Simulation summary

We ran r2SCAN meta-GGA on Al<sub>2</sub>O<sub>6</sub>Se (Pnnm) (T = 300 K) and found that its median mean free path of heat-carrying phonons is 70 nm, its median group velocity of heat-carrying phonons is 4.6 km s⁻¹ and its median relaxation time τ of the heat carriers is 13 ps.
We ran r2SCAN meta-GGA on CuScS2 (P3m1) (at 300 K) and found that its median mean free path of heat-carrying phonons is 63 nm, its median group velocity of heat-carrying phonons is 3.0 km s⁻¹ and its median relaxation time τ of the heat carriers is 18 ps.
We ran r2SCAN meta-GGA on KNaO (P4/nmm) (at 300 K) and found that its median mean free path of heat-carrying phonons is 1.9 nm, its median group velocity of heat-carrying phonons is 2.5 km s⁻¹ and its median relaxation time τ of the heat carriers is 0.83 ps.
When gallium sesquisulfide (Imm2) (T = 300 K) is calculated with r2SCAN meta-GGA, the median mean free path of heat-carrying phonons is 80 nm, the median group velocity of heat-carrying phonons is 2.5 km s⁻¹ and the median relaxation time τ of the heat carriers is 30 ps.
We ran r2SCAN meta-GGA on CaNbO<sub>6</sub>Sb (P-31c) (T = 300 K) and found that its median mean free path of heat-carrying phonons is 29 nm, its median group velocity of heat-carrying phonons is 3.0 km s⁻¹ and its median relaxation time τ of the heat carriers is 9.8 ps.
When Zr5Ge3 (P63/mcm) (at 600 K) is calculated with r2SCAN meta-GGA, the median mean free path of heat-carrying phonons is 21 nm, the median group velocity of heat-carrying phonons is 2.7 km s⁻¹ and the median relaxation time τ of the heat carriers is 8.4 ps.
We ran r2SCAN+U on FFeO<sub>4</sub>Se (C2/c) (T = 300 K) and found that its median mean free path of heat-carrying phonons is 11 nm, its median group velocity of heat-carrying phonons is 2.8 km s⁻¹ and its median relaxation time τ of the heat carriers is 4.3 ps.
We ran r2SCAN+U on InAlCr2O6 (R3) (at 300 K) and found that its median mean free path of heat-carrying phonons is 130 nm, its median group velocity of heat-carrying phonons is 4.1 km s⁻¹ and its median relaxation time τ of the heat carriers is 24 ps.